DFT results

| formula | symmetry | functional | result |
|---|---|---|---|
| CsRu₂AsP | Cmcm | SevenNet-0 (machine-learned potential) | G_H 17.41 GPa; VRH-averaged elastic modulus E 46.13 GPa; highest zone-center phonon frequency of the computed cell 323.8 cm^-1; E_mix (ref. CsRu₂As₂ and CsRu₂P₂, both I4/mmm) 11.97 meV/atom; ν (Hill average) 0.325; speed of sound (longitudinal, polycrystalline) 3.323 km s⁻¹ |
| YScGa2O6 | P-3 | MACE-MPA-0 (machine-learned potential) | G_H 77.80 GPa; VRH-averaged elastic modulus E 201.6 GPa; highest zone-center phonon frequency of the computed cell 667.8 cm^-1; E_mix (ref. YGaO₃ and ScGaO₃, both P63cm) -2.492 meV/atom; ν (Hill average) 0.295; speed of sound (longitudinal, polycrystalline) 7.231 km s⁻¹ |
| Co₄P₄Te₃Se | Pc | DFT-HSE06 | G_H 105.0 GPa; VRH-averaged elastic modulus E 245.1 GPa; E_mix (ref. CoPSe and CoPTe, both Pbca) 18.64 meV/atom; ν (Hill average) 0.167; speed of sound (longitudinal, polycrystalline) 6.117 km s⁻¹; aggregate shear-wave velocity V_S 3.867 km s⁻¹ |
| Li₂CuPS₄ | Aem2 | PET-OMat-S+D3(BJ) (machine-learned potential) | G_H 19.32 GPa; VRH-averaged elastic modulus E 51.62 GPa; highest zone-center phonon frequency of the computed cell 535.1 cm^-1; ν (Hill average) 0.336; speed of sound (longitudinal, polycrystalline) 5.328 km s⁻¹; aggregate shear-wave velocity V_S 2.648 km s⁻¹ |